Relaxed structures from a DFT study of these cases:
- an O vacancy with added F near the interface of monoclinic HfO2(001) on amorphous SiO2
- an O vacancy near the interface of monoclinic HfO2(001) on amorphous SiO2

They can include metastable forms and reference structures, such as a clean host or a free molecule. Learned potentials proposed many of the starting structures, and made any amorphous part.

A periodic cell (FHf50O177Si39, charge -1), relaxed in HSE06:
267
Lattice="11.4649 0 0 0.1224 11.5557 0 0 0 26.6217" pbc="T T T"
O 10.482 1.854 0.107
O 0.517 4.097 0.056
O 2.861 8.657 0.09
O 7.921 8.842 0.094
O 3.433 11.333 0.086
O 1.173 6.743 0.22
O 6.134 4.161 0.303
O 2.756 2.309 0.501
O 9.627 5.31 0.534
O 0.57 9.321 0.511
O 7.44 0.277 0.614
Hf 5.674 11.421 0.667
O 5.438 7.024 0.757
Hf 3.528 6.796 0.947
Hf 9.975 9.037 0.973
Hf 0.764 2.253 1.23
Hf 7.729 4.513 1.248
Hf 9.103 0.818 1.411
Hf 4.702 3.208 1.388
Hf 0.11 5.603 1.597
Hf 2.388 10.116 1.557
O 3.588 4.918 1.747
Hf 6.796 8.015 1.677
O 1.174 0.335 1.771
O 8.294 2.717 1.808
O 5.82 9.749 1.867
O 10.608 7.375 1.996
O 5.446 1.466 2.351
O 10.105 10.715 2.39
O 0.885 3.795 2.547
O 7.723 6.191 2.463
O 3.264 8.372 2.563
O 10.799 1.769 2.736
O 8.593 8.697 2.691
O 6.279 4.043 2.821
O 1.655 6.288 2.827
O 3.83 10.984 2.781
O 3.525 2.879 3.22
O 10.305 5.143 3.23
O 8.127 0.595 3.277
O 1.23 9.763 3.269
O 5.875 7.614 3.492
Hf 0.197 0.029 3.656
Hf 7.128 2.324 3.693
Hf 2.598 4.641 3.703
Hf 9.466 7 3.703
Hf 4.814 9.377 3.749
Hf 3.95 1.079 4.032
Hf 1.75 7.954 4.138
Hf 8.64 10.327 4.092
Hf 10.833 3.381 4.17
Hf 6.291 5.714 4.184
O 1.914 0.829 4.397
O 6.627 10.083 4.432
O 8.832 3.07 4.513
O 4.296 5.423 4.465
O 11.202 7.588 4.551
O 5.843 1.354 5.025
O 10.522 10.587 5.03
O 1.285 3.672 5.101
O 8.199 5.968 5.125
O 3.624 8.285 5.153
O 11.136 1.504 5.328
O 8.916 8.425 5.312
O 4.355 10.757 5.339
O 6.587 3.817 5.383
O 2.046 6.109 5.413
O 3.578 2.075 5.895
O 1.342 8.994 5.918
O 8.26 11.329 5.913
O 10.476 4.424 5.954
O 5.927 6.608 6.045
Hf 1.575 1.778 6.285
Hf 10.814 8.669 6.313
Hf 6.256 11.003 6.291
Hf 8.456 4.103 6.363
Hf 3.903 6.388 6.383
Hf 9.874 0.471 6.714
Hf 5.3 2.791 6.727
Hf 3.082 9.687 6.749
Hf 0.748 5.104 6.804
Hf 7.671 7.389 6.787
O 2.108 11.477 7.012
O 8.964 2.299 7.134
O 4.334 4.563 7.126
O 6.663 9.146 7.053
O 11.297 6.904 7.222
O 6.186 1.085 7.647
O 10.858 10.323 7.615
O 1.629 3.389 7.709
O 8.559 5.689 7.805
O 3.975 7.987 7.756
O 0.086 1.339 7.938
O 9.316 8.254 7.906
O 4.76 10.558 7.914
O 7.001 3.667 7.995
O 2.426 5.943 8.038
O 8.82 0.167 8.498
O 4.26 2.472 8.53
O 2.006 9.352 8.524
O 11.128 4.746 8.62
O 6.659 7.082 8.67
Hf 7.918 1.942 8.924
Hf 5.638 8.845 8.929
Hf 1.072 11.168 8.863
Hf 3.299 4.245 8.982
Hf 10.196 6.584 9.031
Hf 4.688 0.636 9.278
Hf 9.364 9.865 9.315
Hf 0.149 2.938 9.382
Hf 7.078 5.257 9.494
Hf 2.455 7.583 9.473
O 2.687 0.326 9.63
O 7.35 9.633 9.654
O 5.065 4.922 9.84
O 9.633 2.514 9.9
O 0.505 7.102 9.902
O 6.573 0.907 10.238
O 11.243 10.222 10.156
O 2.014 3.236 10.31
O 4.421 7.784 10.381
O 0.462 1.058 10.544
O 7.328 3.356 10.541
O 8.953 5.479 10.54
O 9.65 8.075 10.453
O 5.104 10.27 10.495
O 2.817 5.655 10.655
O 4.302 1.655 11.057
O 8.947 10.984 11.088
O 2.101 8.756 11.152
O 11.275 3.911 11.272
Hf 2.308 1.231 11.522
O 6.645 6.139 11.454
Hf 4.664 5.94 11.63
Hf 7.039 10.527 11.554
Hf 9.261 3.696 11.678
Hf 11.458 8.238 11.674
Hf 10.617 0.003 11.8
Hf 6.114 2.261 11.782
Hf 3.841 9.447 11.89
Hf 1.5 4.622 12.085
O 7.506 8.839 12.328
O 2.987 11.123 12.265
Hf 8.377 7.104 12.354
O 4.983 3.908 12.486
O 9.57 1.617 12.729
O 1.334 6.739 12.675
O 11.005 9.872 12.669
O 2.52 2.901 12.842
O 10.264 7.169 12.768
O 7.152 0.718 12.863
O 3.934 7.649 12.972
O 7.583 3.119 13.051
O 5.422 10.53 13.07
O 0.676 0.596 13.152
O 3.233 5.337 13.327
O 9.793 4.423 13.427
Si 3.967 3.16 13.54
O 4.783 1.658 13.57
Si 8.225 1.738 13.624
Si 2.655 6.833 13.612
Si 5.018 0.107 14.191
Si 11.219 4.216 14.25
O 7.934 6.775 14.262
O 1.589 9.759 14.267
Si 0.761 11.203 14.452
F 11.177 2.665 14.717
O 3.848 11.2 14.995
O 3.873 3.485 15.079
O 2.349 7.373 15.101
O 10.735 10.87 15.053
O 8.174 1.668 15.244
O 6.099 0.244 15.376
O 9.102 8.783 15.546
Si 1.685 8.777 15.563
Si 8.334 7.347 15.696
O 1.404 0.31 15.75
O 11.116 4.881 15.758
Si 10.378 9.621 16.026
O 0.187 8.614 16.107
Si 6.884 1.366 16.215
Si 2.882 11.149 16.265
O 5.998 2.719 16.45
Si 4.614 3.572 16.494
O 6.991 7.614 16.552
O 2.598 9.585 16.641
O 9.193 6.365 16.663
O 4.79 5.15 16.762
Si 10.497 5.523 17.073
O 3.395 0.353 17.529
O 10.126 10.226 17.494
O 3.557 2.995 17.56
O 7.227 0.74 17.667
O 0.153 6.498 17.729
O 4.701 7.68 17.659
Si 6.235 8.226 17.808
O 6.488 9.813 17.833
Si 4.265 6.137 17.935
O 2.689 6.007 18.185
O 10.155 4.483 18.315
Si 3.099 1.697 18.379
O 1.535 1.743 18.74
Si 7.097 11.044 18.689
Si 1.26 6.297 18.867
Si 10.097 10.555 19.055
O 5.063 5.622 19.243
O 6.735 7.67 19.262
O 10.828 0.326 19.384
O 8.518 10.727 19.42
O 4.011 1.679 19.695
O 1.374 7.638 19.737
Si 10.809 4.286 19.798
O 0.763 5.079 19.82
O 5.971 11.326 19.815
Si 0.442 1.411 19.885
O 10.802 9.359 19.9
Si 6.205 6.385 20.077
O 11.077 2.748 20.18
O 7.438 5.398 20.351
Si 0.754 8.877 20.522
O 1.884 10.048 20.478
Si 4.873 0.731 20.662
O 9.855 4.822 21.002
O 1.249 0.909 21.215
O 5.897 1.666 21.485
O 5.496 6.771 21.491
Si 8.373 4.969 21.592
Si 2.274 11.162 21.597
O 3.875 11.482 21.551
O 5.242 4.148 21.982
O 0.52 8.481 22.078
O 7.772 3.556 22.183
Si 6.268 2.953 22.366
Si 5.048 5.65 22.565
O 8.309 6.159 22.717
O 1.792 10.552 23.04
O 3.553 5.797 23.091
Si 0.763 9.328 23.427
O 6.034 2.429 23.889
O 6.008 5.796 23.858
Si 7.387 6.589 23.997
O 10.814 9.864 23.965
O 7.095 8.153 24.246
O 10.092 0.727 24.34
O 11.229 2.994 24.421
O 1.695 4.691 24.362
O 8.289 10.382 24.47
O 3.502 1.431 24.584
Si 3.21 5.175 24.556
O 1.318 8.382 24.607
O 10.695 5.505 24.765
Si 9.8 10.779 24.801
Si 4.784 2.421 24.891
O 4.129 3.884 24.916
Si 0.322 4.368 25.071
Si 11.074 1.623 25.211
O 8.132 6.03 25.326
Si 7.265 9.408 25.279
O 1.105 1.07 25.662
O 3.442 6.223 25.7
O 5.946 10.215 25.692
Si 9.675 6.221 25.787
Si 2.737 1.099 25.978
O 10.129 7.729 26.005
Si 1.363 8.223 26.206
O 5.187 1.835 26.363
O 9.952 10.777 26.415

A periodic cell (FHf50O177Si39, charge -1), relaxed in HSE06:
267
Lattice="11.4649 0 0 0.1224 11.5557 0 0 0 26.6217" pbc="T T T"
O 10.517 1.817 0.115
O 0.535 4.077 0.062
O 2.881 8.646 0.093
O 7.945 8.82 0.099
O 3.47 11.327 0.096
O 1.181 6.738 0.213
O 6.181 4.158 0.319
O 2.795 2.301 0.516
O 9.637 5.301 0.509
O 0.594 9.308 0.518
O 7.471 0.247 0.627
Hf 5.701 11.403 0.69
O 5.447 7.023 0.766
Hf 3.54 6.784 0.97
Hf 10.002 9.013 0.98
Hf 0.798 2.229 1.237
Hf 7.776 4.484 1.268
Hf 9.133 0.788 1.423
Hf 4.745 3.196 1.406
Hf 0.133 5.586 1.594
Hf 2.414 10.098 1.563
Hf 6.82 7.99 1.683
O 1.206 0.314 1.784
O 8.326 2.68 1.822
O 3.626 4.9 1.763
O 5.858 9.732 1.889
O 10.631 7.35 2.005
O 5.478 1.443 2.364
O 10.135 10.687 2.401
O 0.912 3.776 2.546
O 7.746 6.168 2.464
O 3.288 8.354 2.57
O 10.833 1.742 2.747
O 8.62 8.669 2.716
O 6.311 4.011 2.834
O 1.685 6.268 2.822
O 3.861 10.959 2.79
O 3.554 2.852 3.231
O 10.324 5.112 3.222
O 8.155 0.558 3.294
O 1.256 9.736 3.277
O 5.893 7.582 3.496
Hf 0.222 0 3.67
Hf 7.151 2.288 3.708
Hf 2.623 4.613 3.71
Hf 9.494 6.97 3.717
Hf 4.839 9.349 3.761
Hf 3.973 1.05 4.047
Hf 1.773 7.929 4.148
Hf 8.67 10.298 4.114
Hf 10.861 3.352 4.172
Hf 6.314 5.687 4.189
O 1.94 0.79 4.414
O 8.859 3.039 4.514
O 4.321 5.387 4.482
O 6.658 10.037 4.457
O 11.228 7.551 4.571
O 5.866 1.317 5.038
O 1.307 3.638 5.094
O 8.219 5.935 5.113
O 10.553 10.555 5.052
O 3.643 8.254 5.16
O 11.159 1.469 5.345
O 6.609 3.781 5.391
O 2.071 6.075 5.424
O 8.956 8.388 5.361
O 4.382 10.721 5.353
O 3.599 2.038 5.907
O 1.363 8.962 5.928
O 8.29 11.291 5.936
O 10.499 4.388 5.963
O 5.956 6.582 6.051
Hf 1.595 1.738 6.305
Hf 6.283 10.961 6.308
Hf 8.48 4.06 6.362
Hf 3.929 6.345 6.401
Hf 10.85 8.62 6.353
Hf 9.911 0.423 6.736
Hf 5.315 2.76 6.741
Hf 0.773 5.068 6.808
Hf 7.698 7.351 6.796
Hf 3.106 9.644 6.767
O 2.131 11.433 7.042
O 8.977 2.241 7.135
O 6.704 9.118 7.09
O 4.354 4.529 7.15
O 11.32 6.863 7.251
O 6.216 1.044 7.658
O 1.64 3.365 7.682
O 10.884 10.273 7.654
O 8.568 5.659 7.76
O 4.006 7.947 7.763
O 4.786 10.513 7.927
O 0.118 1.292 7.963
O 7.022 3.622 7.997
O 9.348 8.199 8.009
O 2.439 5.91 8.062
O 8.849 0.096 8.533
O 4.292 2.43 8.539
O 2.018 9.284 8.534
O 11.176 4.715 8.655
O 6.664 7.039 8.671
Hf 7.928 1.882 8.917
Hf 5.655 8.802 8.945
Hf 1.097 11.103 8.893
Hf 3.288 4.192 9.026
Hf 10.223 6.516 9.078
Hf 4.706 0.598 9.287
Hf 0.189 2.897 9.414
Hf 9.379 9.818 9.373
Hf 7.08 5.215 9.46
Hf 2.464 7.511 9.501
O 2.722 0.228 9.658
O 7.381 9.566 9.699
O 9.65 2.457 9.883
O 5.068 4.87 9.863
O 0.499 7.098 9.972
O 2.066 3.034 10.194
O 11.263 10.116 10.221
O 6.604 0.856 10.252
O 8.974 5.368 10.364
O 4.403 7.74 10.387
O 0.46 0.966 10.546
O 7.349 3.299 10.538
O 5.138 10.239 10.504
O 2.784 5.588 10.709
O 9.656 7.959 10.677
O 4.341 1.6 11.068
O 8.975 10.947 11.145
O 2.089 8.771 11.166
O 11.311 3.774 11.4
O 6.679 6.121 11.447
Hf 2.315 1.266 11.504
Hf 9.234 3.633 11.607
Hf 4.642 5.91 11.618
Hf 7.049 10.485 11.587
Hf 11.542 8.279 11.732
Hf 6.134 2.216 11.792
Hf 10.757 11.553 11.842
Hf 3.832 9.511 11.888
O 7.448 8.78 12.343
O 2.981 11.162 12.329
Hf 8.339 7.046 12.364
O 5.01 3.868 12.482
Hf 1.353 4.718 12.546
O 11.036 9.874 12.739
O 9.634 1.655 12.813
O 2.582 2.86 12.824
O 1.419 6.907 12.829
O 7.208 0.675 12.885
O 7.623 3.076 13.049
O 9.22 5.054 13.01
O 4.029 7.817 13.032
O 10.349 7.211 13.12
O 5.441 10.54 13.081
O 0.66 0.688 13.182
O 3.366 5.5 13.338
Si 4.009 3.098 13.531
O 4.825 1.617 13.595
Si 8.244 1.708 13.651
Si 10.62 5.631 13.707
Si 2.802 6.982 13.692
Si 5.046 0.08 14.235
O 7.928 6.945 14.321
O 1.615 9.877 14.324
F 1.361 4.285 14.433
Si 0.815 11.325 14.496
O 3.958 3.517 15.046
O 10.789 11.025 15.118
O 3.916 11.123 15.075
O 2.44 7.511 15.181
O 8.201 1.695 15.275
O 10.489 5.366 15.346
O 6.137 0.273 15.403
O 9.018 9.034 15.502
Si 1.666 8.872 15.602
O 1.503 0.478 15.735
Si 8.221 7.622 15.726
O 0.126 8.672 16.02
Si 10.361 9.74 16.016
Si 6.894 1.416 16.24
Si 2.906 11.22 16.31
O 6.025 2.778 16.467
Si 4.637 3.636 16.48
O 6.817 7.882 16.462
O 2.473 9.707 16.744
O 4.797 5.218 16.751
Si 10.296 5.76 16.9
O 9.037 6.768 16.861
O 3.564 3.067 17.538
O 0.158 6.503 17.46
O 10.129 10.239 17.521
O 3.447 0.43 17.555
O 4.588 7.76 17.649
O 7.218 0.812 17.704
Si 6.101 8.351 17.801
Si 4.196 6.201 17.895
O 6.341 9.934 17.891
O 10.059 4.595 18.067
O 2.619 6.052 18.086
Si 3.097 1.782 18.373
O 1.52 1.781 18.684
Si 1.169 6.36 18.695
Si 7.034 11.129 18.725
Si 10.04 10.595 19.072
O 4.935 5.707 19.243
O 6.64 7.728 19.213
O 10.774 0.375 19.339
O 8.459 10.761 19.422
Si 10.693 4.356 19.57
O 0.635 5.159 19.635
O 1.226 7.709 19.569
O 3.969 1.797 19.718
Si 0.385 1.477 19.798
O 5.928 11.435 19.857
O 10.989 2.823 19.956
Si 6.105 6.455 20.048
O 10.714 9.426 19.972
O 7.323 5.444 20.289
O 1.814 10.091 20.435
Si 0.698 8.905 20.485
Si 4.799 0.819 20.685
O 9.749 4.87 20.789
O 1.159 0.977 21.154
O 5.815 1.717 21.546
Si 8.313 5.014 21.485
O 5.441 6.835 21.484
Si 2.178 11.223 21.55
O 3.777 11.552 21.523
O 5.224 4.203 21.995
O 0.561 8.453 22.041
O 7.751 3.598 22.108
Si 6.253 3.012 22.377
Si 5.035 5.708 22.57
O 8.302 6.194 22.623
O 1.703 10.6 22.991
O 3.549 5.83 23.126
Si 0.747 9.319 23.395
O 6.027 5.849 23.835
O 6.089 2.498 23.913
Si 7.426 6.616 23.942
O 10.773 9.798 23.927
O 7.144 8.176 24.224
O 10.158 0.685 24.336
O 11.238 2.975 24.431
O 1.732 4.635 24.373
O 8.29 10.413 24.495
O 3.559 1.44 24.597
Si 3.23 5.168 24.578
O 1.34 8.416 24.596
O 10.75 5.502 24.759
Si 9.82 10.752 24.798
Si 4.836 2.438 24.913
O 4.172 3.897 24.942
Si 0.349 4.343 25.076
Si 11.113 1.598 25.219
O 8.189 6.03 25.241
Si 7.287 9.407 25.289
O 1.154 1.07 25.669
O 3.441 6.215 25.725
O 5.96 10.193 25.714
Si 9.708 6.214 25.762
Si 2.787 1.099 25.986
O 10.161 7.719 26.005
Si 1.383 8.218 26.197
O 5.234 1.834 26.38
O 9.986 10.745 26.412

A periodic cell (FHf50O177Si39, net moment 1 μB), relaxed in HSE06:
267
Lattice="11.4649 0 0 0.1224 11.5557 0 0 0 26.6217" pbc="T T T"
O 0.522 4.085 0.047
O 10.482 1.837 0.099
O 2.867 8.649 0.08
O 7.928 8.849 0.103
O 3.439 11.324 0.093
O 1.185 6.731 0.219
O 6.116 4.155 0.294
O 2.76 2.3 0.501
O 9.629 5.287 0.541
O 0.575 9.302 0.51
O 7.447 0.267 0.607
O 5.451 7.025 0.737
Hf 5.679 11.416 0.658
Hf 3.542 6.787 0.916
Hf 9.979 9.024 0.968
Hf 0.764 2.239 1.22
Hf 7.718 4.504 1.231
Hf 9.104 0.81 1.406
Hf 4.692 3.199 1.38
Hf 0.11 5.591 1.589
Hf 2.386 10.103 1.551
O 3.583 4.917 1.745
Hf 6.799 8.012 1.673
O 1.173 0.323 1.775
O 8.282 2.705 1.802
O 5.819 9.747 1.872
O 10.605 7.36 1.996
O 5.442 1.458 2.35
O 7.718 6.18 2.45
O 10.1 10.706 2.388
O 0.882 3.781 2.54
O 3.257 8.359 2.557
O 10.796 1.756 2.734
O 8.592 8.684 2.709
O 6.272 4.035 2.81
O 1.636 6.275 2.839
O 3.819 10.969 2.793
O 3.515 2.865 3.216
O 10.31 5.133 3.238
O 8.119 0.578 3.279
O 1.221 9.749 3.265
O 5.863 7.599 3.479
Hf 0.186 0.011 3.65
Hf 7.113 2.309 3.678
Hf 2.594 4.632 3.692
Hf 9.467 6.983 3.702
Hf 4.806 9.363 3.743
Hf 3.937 1.067 4.027
Hf 1.74 7.944 4.127
Hf 8.633 10.317 4.095
Hf 10.828 3.365 4.156
Hf 6.288 5.703 4.164
O 1.901 0.809 4.406
O 6.62 10.055 4.45
O 8.823 3.055 4.499
O 4.291 5.412 4.466
O 11.194 7.587 4.555
O 5.83 1.336 5.027
O 10.512 10.573 5.039
O 1.277 3.658 5.098
O 8.185 5.952 5.104
O 3.612 8.272 5.152
O 11.12 1.486 5.338
O 4.346 10.74 5.349
O 6.57 3.797 5.369
O 2.04 6.095 5.416
O 8.917 8.409 5.351
O 3.561 2.059 5.893
O 1.332 8.989 5.918
O 8.249 11.309 5.928
O 10.467 4.386 5.963
O 5.923 6.613 6.033
Hf 1.561 1.758 6.282
Hf 8.444 4.062 6.341
Hf 10.815 8.658 6.322
Hf 6.246 10.988 6.295
Hf 3.901 6.376 6.368
Hf 9.856 0.463 6.717
Hf 5.286 2.771 6.711
Hf 3.073 9.678 6.742
Hf 0.744 5.083 6.777
Hf 7.662 7.375 6.775
O 2.092 11.464 7.035
O 8.907 2.25 7.128
O 4.316 4.547 7.119
O 6.682 9.154 7.095
O 11.282 6.878 7.206
O 10.837 10.311 7.64
O 6.164 1.069 7.658
O 1.611 3.373 7.712
O 8.537 5.673 7.751
O 3.961 7.979 7.755
O 4.746 10.536 7.934
O 0.065 1.322 7.953
O 6.966 3.644 7.973
O 2.414 5.935 8.043
O 9.323 8.224 7.997
O 8.803 0.128 8.546
O 4.23 2.453 8.523
O 1.979 9.328 8.518
O 11.141 4.748 8.622
O 6.623 7.069 8.645
Hf 5.627 8.827 8.932
Hf 1.046 11.143 8.868
Hf 7.851 1.899 8.952
Hf 3.276 4.218 8.96
Hf 10.201 6.535 9.014
Hf 4.668 0.625 9.289
Hf 9.351 9.866 9.339
Hf 0.113 2.925 9.381
Hf 7.044 5.228 9.399
Hf 2.454 7.574 9.436
O 2.659 0.286 9.654
O 7.371 9.521 9.739
O 9.589 2.589 9.787
O 5.008 4.966 9.815
O 0.484 7.128 9.909
O 6.536 0.809 10.248
O 11.233 10.148 10.198
O 1.97 3.228 10.327
O 8.894 5.508 10.401
O 4.368 7.749 10.376
O 7.191 3.44 10.515
O 5.117 10.214 10.522
O 0.414 1.022 10.553
O 2.745 5.599 10.67
O 9.654 7.973 10.654
O 4.286 1.643 11.056
O 2.08 8.794 11.136
O 8.953 10.925 11.153
O 11.2 3.862 11.31
Hf 2.303 1.211 11.517
O 6.63 6.162 11.467
Hf 9.09 3.531 11.593
Hf 4.658 5.893 11.62
Hf 7.055 10.407 11.625
Hf 0.105 8.261 11.694
Hf 6.165 2.182 11.797
Hf 10.734 11.535 11.847
Hf 3.84 9.437 11.899
Hf 1.477 4.609 12.007
Hf 8.456 6.994 12.073
O 2.996 11.116 12.298
O 7.524 8.682 12.405
O 4.973 3.878 12.488
O 1.379 6.823 12.624
O 11.028 9.841 12.711
O 9.632 1.636 12.846
O 2.478 2.906 12.847
O 7.198 0.593 12.924
O 9.112 5.023 13.023
O 10.402 7.093 13.033
O 3.96 7.637 12.982
O 7.551 3.035 13.146
O 5.434 10.461 13.089
O 0.698 0.645 13.157
O 3.157 5.327 13.322
Si 3.963 3.094 13.515
O 4.759 1.583 13.559
F 0.106 4.9 13.629
Si 2.665 6.846 13.604
Si 8.224 1.651 13.667
Si 10.045 5.823 14.096
Si 5.03 0.048 14.209
O 1.601 9.799 14.282
Si 0.837 11.268 14.464
O 8.64 6.77 14.614
O 3.899 11.065 15.033
O 3.86 3.427 15.053
O 2.295 7.389 15.083
O 10.797 11.01 15.058
O 8.205 1.613 15.294
O 6.102 0.232 15.392
O 10.431 5.283 15.615
Si 1.636 8.791 15.562
O 1.508 0.381 15.733
O 9.01 9.14 15.763
Si 8.476 7.621 15.979
O 0.101 8.657 16.035
Si 10.424 9.826 16.098
Si 6.884 1.35 16.236
Si 2.919 11.119 16.293
O 6 2.708 16.435
Si 4.598 3.533 16.47
O 6.951 7.679 16.471
O 4.763 5.119 16.705
O 2.511 9.584 16.68
Si 10.422 5.764 17.167
O 9.293 6.923 17.204
O 3.55 2.95 17.542
O 0.401 6.386 17.532
O 3.451 0.31 17.55
O 4.707 7.647 17.64
O 10.403 10.46 17.563
O 7.208 0.746 17.698
Si 6.214 8.242 17.792
O 6.447 9.829 17.829
Si 4.338 6.088 17.927
O 10.156 4.644 18.341
O 2.799 5.953 18.314
Si 3.127 1.656 18.394
Si 7.09 11.035 18.7
O 1.56 1.655 18.758
Si 1.341 6.341 18.839
Si 10.14 10.636 19.132
O 5.23 5.551 19.157
O 6.763 7.677 19.22
O 8.533 10.69 19.364
O 10.773 0.419 19.604
O 1.378 7.758 19.584
O 4.053 1.67 19.697
Si 10.836 4.388 19.823
O 0.748 5.237 19.856
O 10.81 9.408 19.947
O 5.996 11.301 19.856
Si 0.481 1.464 19.953
O 11.184 2.858 20.133
Si 6.272 6.383 20.052
O 7.524 5.447 20.376
Si 0.793 8.929 20.5
O 1.892 10.13 20.478
Si 4.906 0.732 20.687
O 9.896 4.838 21.061
O 1.304 0.991 21.284
O 5.485 6.754 21.428
O 5.945 1.671 21.483
Si 8.411 4.991 21.641
Si 2.296 11.209 21.632
O 3.903 11.505 21.587
O 5.263 4.144 21.958
O 0.612 8.464 22.044
O 7.793 3.577 22.205
Si 6.292 2.961 22.37
Si 5.052 5.649 22.529
O 8.34 6.174 22.765
O 3.555 5.785 23.058
O 1.802 10.559 23.052
Si 0.785 9.313 23.409
O 6.005 5.805 23.825
O 6.04 2.434 23.888
O 10.815 9.831 23.918
Si 7.383 6.587 24.022
O 10.119 0.698 24.324
O 1.685 4.706 24.346
O 7.09 8.147 24.268
O 11.243 2.976 24.413
Si 3.208 5.17 24.526
O 8.301 10.369 24.463
O 3.507 1.416 24.58
O 1.321 8.37 24.6
O 10.673 5.478 24.765
Si 9.82 10.751 24.78
Si 4.783 2.416 24.882
O 4.117 3.874 24.891
Si 0.32 4.356 25.062
Si 11.082 1.605 25.203
Si 7.275 9.411 25.283
O 8.108 6.014 25.36
O 1.113 1.059 25.671
O 3.454 6.216 25.673
O 5.953 10.215 25.69
Si 9.665 6.199 25.793
Si 2.746 1.089 25.977
O 10.124 7.706 26.009
Si 1.369 8.209 26.199
O 5.185 1.829 26.357
O 9.973 10.75 26.395
